Calculated properties

With LAK on r2SCAN geometries, we obtain for an O atom (bonded to 4 Zn; 3.02 Å from the defect) at an O vacancy (charge 0; the missing O was bonded to 1 In and 3 Zn; nearest metals Zn at 1.7 Å, Zn at 1.9 Å, Zn at 2.0 Å, In at 2.6 Å and Zn at 3.1 Å) in non-crystalline In-Zn oxide of metal composition In:Zn = 1:5 (remark: such values missed their lab check; a learned potential made the glass; it may ionize in a larger cell) a ¹⁷O NMR quadrupolar coupling parameter C_Q of 2.67 MHz.
With r²SCAN, we obtain for a missing nitrogen atom with 2 added hydrogen atoms near the interface of Si3N4 with the polar faces of GaN (5.1 Å deep in a-Si3N4 on Ga-face GaN (0001), interface 1) (remark: one site in one model; shallow levels aren't counted; the passivant doesn't stay bonded at the defect; includes a wider rearrangement of the stack) an equilibrium trap charge state with the Fermi level at Ev of GaN of 3 e and a favored charge state under n-type-limit conditions, EF = EC of GaN of 1 e.
With PBEsol on r2SCAN+rVV10 geometries, we obtain for a shorted capacitor of wurtzite Al0.67Sc0.33N (0001) on Pt(111) and under Zr-ended ZrN(111) (8 cation planes thick, ordered alloy with zigzag chains of the rarer cation, fcc Pt and rock-salt ZrN strained to fit the film, abrupt single-domain model, polarized away from the top interface) (remark: the same calculation in HSE06 missed its lab check) a Schottky barrier for electrons ΦBn (P away from the contact) of 0.79 eV, a φBn at the interface where P points from the film into the electrode of 1.93 eV, a Schottky barrier for holes ΦBp (P away from the contact) of 2.11 eV and a hole Schottky barrier height with polarization pointing toward the interface of 0.97 eV.
With PBEsol on HSE06 geometries, we obtain for a defect pair of carbon on the silicon site and the hydrogen interstitial in β-SiC (3C polytype, charge 0, spin 1/2, about C3v symmetry, nucleus: C with 1 C at 1.57 Å and 3 Si at 1.90 to 1.95 Å, 1.57 Å from the atom with the most spin, mean of 3 alike) an isotropic ¹³C hyperfine coupling constant of -3.51 MHz, a dipolar part of the ¹³C hyperfine interaction, (A∥ − A_iso)/2 of 1.84 MHz and a Voronoi spin population of the atom of 0.022 electrons.
With r2SCAN+rVV10//rev-vdW-DF2, we obtain for the reaction SiH(CH3)3* → Si(CH3)3* + H* on Mo(110) precovered with 5.3 I per nm² (1.12 nm² cell) (remark: the same calculation in rev-vdW-DF2 missed its lab check on clean surfaces' barriers) an Ea from the adsorbed reactant of 0.49 eV.
With HSE06, we obtain for a defect pair of niobium incorporated on the zirconium sublattice and an oxygen self-interstitial in monoclinic ZrO2 [#14] (charge -2, spin 1/2, about C1 symmetry, nucleus: O with 2 Zr at 2.05 to 2.08 Å and 1 Nb at 2.14 Å, 2.14 Å from the atom with the most spin) a ¹⁷O hyperfine coupling (Axx + Ayy + Azz)/3 of 0.63 MHz, an electron–nuclear dipolar coupling constant T for ¹⁷O (A∥ = A_iso + 2T) of -2.52 MHz, a ¹⁷O NQCC of 2.54 MHz, an asymmetry of the EFG tensor of 0.39, a Voronoi spin population of the atom of 0.015 electrons and a l = 1 component of the spin population in the atom's PAW sphere of -0.001 electrons.
Calculations on a Ga atom (bonded to 5 O; to 4 O without the defect; 3.94 Å from the defect) at an O vacancy (charge +2; the missing O was bonded to 3 In and 1 Ga; nearest metals In at 2.3 Å, In at 2.4 Å, Ga at 2.4 Å, In at 2.5 Å and Ga at 3.7 Å) in amorphous 3:2:1 indium-gallium-zinc oxide with HSE06 on r2SCAN geometries (remark: such values missed their lab check; a learned potential made the glass) yield a C_Q (e²qQ/h) of ⁷¹Ga of -8.0 MHz.
With HSE06 on HSE06+D3(BJ) geometries, we obtain for an O atom (bonded to 4 Hf at 2.02 to 2.70 Å; 2.3 Å from the defect's centre; 4.7 Å into the amorphous HfO2 from the interface) at an O vacancy (charge 0; 5.1 Å into the amorphous HfO2 from the interface) in a stack of a-HfO2 on monolayer MoS2 (remark: one small model of the interface) a net charge on O from ground-state IAO population analysis of -0.76 e.
Calculations on Rh migration by the vacancy mechanism in HfC [Fm-3m] (on C's site, paired with a vacancy of C) with PBEsol on r2SCAN geometries (remark: not checked against measurements) yield a solute–vacancy binding energy (positive = attractive) of 0.33 eV.
Calculations on the cleavage of the Si–O bond in SiF3-OH by aqueous H3PO4 (3 additional explicit water molecules, 1 M etchant, associative mechanism) with LC-ωPBE-D3(BJ)/SMD//B3LYP-D4 (remark: this method missed its lab check; the change with temperature is unreliable; rough, as its top isn't a saddle) yield a lg(k/s⁻¹) per bond from Eyring theory at 80 °C and c(etchant) = 1 mol/L of 4.5 and a lg(k/s⁻¹) per bond from Eyring theory at 160 °C and c(etchant) = 1 mol/L of 4.3.
With HSE06 on r2SCAN geometries, we obtain for a Ga atom (neighbours O at 1.91, 1.94, 1.95 and 2.01 Å; H at 1.65 Å; nearest metal In at 2.87 Å; 1.65 Å from the defect) at an O vacancy with one H 2.0 Å away (charge -1; as H on metal; the missing O was bonded to 1 In and 2 Ga; the metals nearest to the vacant site are In at 1.5 Å, Ga at 2.0 Å, Ga at 2.6 Å, Zn at 3.3 Å and Ga at 3.4 Å) in amorphous In-Ga-Zn oxide (In:Ga:Zn = 2:3:1) (remark: such values missed their lab check; a learned potential made the glass; it may ionize in a larger cell; metals trap two of the electrons, and in HSE06 such forms are almost never as stable as charge +1) a C_Q (e²qQ/h) of ⁷¹Ga of -12.9 MHz and an asymmetry ηQ of the quadrupole coupling tensor of 0.87.
Calculations on the band of the N-C stretch of CH3 bonded to N (mixed with the N-C stretch of CH2 bonded to C and N; C-C stretch of CH3 bonded to C; the highest in wavenumber of 3 such; one mode per cell) at the reacting site after the step N-H* + Hf(NEtMe)4 → N-Hf(NEtMe)3* + HNEtMe on AlN(10-10), with one NH2 on each top Al and one H on each top N (0.9 nm² cell) with r2SCAN+rVV10 (remark: the product may have lower forms) yield a d_avg of the bonds involved in the stretching mode of 1.452 Å.
Calculations on the aqueous cleavage of the Si-Si bond of SiHF-Si on an edge of a ten-atom cage cut from silicon and capped with H, as on a (100) face (a cluster model of silicon) by water (helped by NH3) (3 further explicit waters, etchant at 1 mol/L, associative path) with ωB97M-V/C-PCM//B3LYP-D4 (remark: this method missed its lab check; no saddle was found, so a constrained structure stands in for it) yield a Gibbs free energy ΔG at 25 °C of the second transition state, in which the Si–Si bond breaks, referenced to infinitely separated reactants of 30.1 kJ/mol.
With r2SCAN+rVV10, we obtain for a bilayer of BiTeI (I-Bi-Te from the bottom) on BiTeI (Te-Bi-I from the bottom) in AbC BcA stacking (sites lettered from the bottom, anions in capitals) (remark: not checked against measurements) a ΔE_stack vs. AbC AbC of 2.90 meV per unit cell, an interlayer separation measured between the facing planes of atoms of 3.376 Å, an in-plane rigid-layer mode frequency of 9.8 1/cm and an out-of-plane rigid-layer mode frequency of 20.8 1/cm.
With HSE06, we obtain for a defect pair of silicon on the hafnium site and the hydrogen interstitial in zircon-type HfSiO4 (charge +2, spin 1/2, about C1 symmetry, nucleus: O with 1 Si at 1.64 Å and 2 Hf at 2.16 to 2.23 Å, 2.5 Å from the atom with the most spin) an oxygen-17 hyperfine interaction tensor eigenvalue closest to zero of -0.10 MHz, a ¹⁷O principal hyperfine coupling constant (middle by magnitude) of 0.55 MHz, a ¹⁷O principal hyperfine coupling constant (largest in magnitude) of -62.8 MHz and a core contribution to the ¹⁷O Fermi contact term of 17.5 MHz.
Calculations on interstitial H (charge +1; 2.8 Å into the amorphous SiO2 from the SiO2/HfO2 interface nearest the channel's lower face; nearest its centre are H at 0.0 Å, O at 1.0 Å and O at 1.8 Å) in a stack of HfO2/SiO2 on strained Si0.75Ge0.25(001) lattice-matched in plane to Si with PBEsol on HSE06 geometries (remark: atoms' shifts narrowly missed their lab check; one small model of the interface; the alloy is an ordered stand-in) yield an initial-state O 1s core-level shift (CLS) in binding energy due to the defect for a single atom at 3.3 Å from its centre (higher in value of 2 inequivalent sites there) of 0.55 eV, a change in initial-state Si 2p binding energy caused by the defect at one atom 3.6 Å from its centre of 0.23 eV and a change in initial-state O 1s binding energy caused by the defect at one atom 3.7 Å from its centre of 0.35 eV.
With PW6B95-D3(BJ)//ωB97X-D3(BJ), we obtain for the complex of TaH2(CH3)3 with AlH2Cl formed when TaH(CH3)3Cl and AlH3 exchange ligands in the gas phase (singlet state) (remark: not checked against measurements) a H − H(separated reactants) at 298 K of -180.2 kJ/mol.
With r2SCAN molecular dynamics, we obtain for the recoil ejection of H2O from the surface of α-quartz SiO2(0001) with 9.7 geminal silanols per nm², then modified (added HF: 0.7 per nm²) (kick along the outward normal to the group H2O as a whole, which has no covalent bonds to the surface and whose O lies 0.68 Å below the highest atom, 1.44 nm² cell at 0 K, one trajectory after a recoil of 0.7894 eV) (remark: may be off, as the trajectory didn't conserve energy well) a potential energy gained by the system at time 17.8 fs of 0.10 eV, a potential energy gained by the system at time 37.3 fs of 0.28 eV, a potential energy gained by the system at time 61.3 fs of 0.45 eV and a potential energy gained by the system at time 88.3 fs of 0.55 eV.
With LAK on r2SCAN geometries, we obtain for a Ga atom (bonded to 4 O; to 5 O without the defect; 2.50 Å from the defect) at an O vacancy with one H 2.3 Å away (charge -1; as H on metal; the missing O was bonded to 2 Ga and 1 Zn; the metals nearest to the vacant site are Zn at 1.2 Å, Ga at 1.7 Å, Ga at 2.5 Å, Ga at 3.0 Å and Ga at 3.1 Å) in non-crystalline Ga-Zn oxide of metal composition Ga:Zn = 2:1 (remark: such values missed their lab check; a learned potential made the glass; metals trap two of the electrons) a C_Q (e²qQ/h) of ⁷¹Ga of 8.8 MHz.
Calculations on vacancy-compensated La-doped Pca2₁ ZrO2, La on 6.25% of cation sites and vacancies on 1.56% of O sites (-2% biaxially strained (111) film, disorder represented by a single Zr30La2O63 SQS, concerted polarization flip via Pbcm as the oxygens pass between cations from one side of their plane to the other) with PBEsol (remark: not checked against measurements) yield a polarisation switching barrier of 117.3 meV per formula unit, an energy difference between the reversed and initial states at fixed dopant positions of 11.2 meV per formula unit and a half of the polarisation reversal 2P_s along the c-axis of 64.9 μC/cm².
With PBE0-D3(BJ)//ωB97X-D3(BJ), we obtain for the gas-phase protonolysis SiF(CH3)2(N(CH3)2) + HF → SiF2(CH3)(N(CH3)2) + CH4 (remark: the same calculation in ωB97M-V missed its lab check on activation energies) an activation enthalpy at 298 K relative to the separated reactants on the singlet surface of 111.9 kJ/mol.
Calculations on an N atom (in C2H6N; bonded to 2 C, and to Ge of the surface) of the adsorbed product of the step Ta(NMe2)5 → Ta(NMe2)4* + NMe2* on bare Ge(100), with buckled dimers (p(2×2)) (coverage 0.78 per nm²) with r2SCAN+rVV10 (remark: the product may have lower forms) yield a d_N-C of 1.45 Å, a N(adsorbate)-Ge(surface) bond distance of 1.90 Å and a height z (z = 0 at the top heavy atom of the adsorbate-free surface) of 1.2 Å.
Calculations on wurtzite AlN:Mg,Zr (12.5 cation% Mg, 12.5 cation% Zr, substituted only in every second basal plane) (no applied stress, Al36Mg6Zr6N48 supercell, polarization reversed uniformly by way of the layered hexagonal phase) with LDA (remark: not checked against measurements) yield a polarisation switching barrier of 117.1 meV per formula unit, an energy difference between the reversed and initial states at fixed dopant positions of -0.1 meV per formula unit and a half of the polarisation reversal 2P_s along the c-axis of 123.2 μC/cm².
With r²SCAN, we obtain for chlorine trapped by the boron vacancy in NbB2 [#191] (Cl coordinated by 1 B) (remark: the real crystal is probably full of vacancies, unlike this ideal one) a q_Bader(Cl) of -1.01 e and a QTAIM atomic basin volume of Cl of 13.6 Å3.